{"compound": "Co (243)", "space_group": "No. 225", "system": "vicinal to (111), no surface reconstruction", "method": "LDA on rescaled PBEsol geometries", "remark": "not checked against measurements", "specific surface energy [J m⁻²]": 3.1, "measured": "Co (Fm-3m): mean surface energy 2.282 J/m² (high temperature, near melting point)"}
{"compound": "unsupported 8-cation-layer Hf0.5Zr0.5O2 (100) slab cleaved from the tetragonal P42/nmc phase", "system": "indices based on a 3.6 × 3.6 × 5.2 Å unit cell, layered Hf/Zr ordering, 3 adsorbed HCl per face, 37 Å² surface cell", "method": "PBEsol on r²SCAN+rVV10 geometries", "remark": "not checked against measurements", "specific surface energy (mean of both faces, relative to the crystal and free HCl at 0 K) [J m⁻²]": -0.5, "E − E_ref (ref.: bulk monoclinic P21/c with isolated HCl at 0 K) [meV per cation]": -24.4, "E(parent bulk) − E(monoclinic P21/c bulk) [meV per cation]": 106.7}
{"compound": "freestanding (110)-oriented HfO2 thin film 4 cation layers thick, cut from the ferroelectric orthorhombic Pca2_1 phase", "system": "polar axis [001], no adsorbates", "method": "PBEsol on r²SCAN+rVV10 geometries", "remark": "not checked against measurements; it may have no barrier to the lower form; only metastable", "specific surface energy (mean of both faces) [J m⁻²]": 1.6, "energy measured from that of the bulk P21/c monoclinic structure [meV per cation]": 972.1, "unsigned vacuum potential jump ΔV_vac between opposite faces [eV]": 0.00}